Simulation summary

When As3P in P-1 is calculated with vdW-DF2, the alloy formation energy referenced to the Cmce phases of phosphorus and arsenic is 22.50 meV/atom. When As5P3 in P1 is calculated with r2SCAN+D4+SOC (remark: doubtful: it includes the strain energy of another functional's geometry), the alloy formation energy referenced to the Cmce phases of phosphorus and arsenic is 35.90 meV/atom.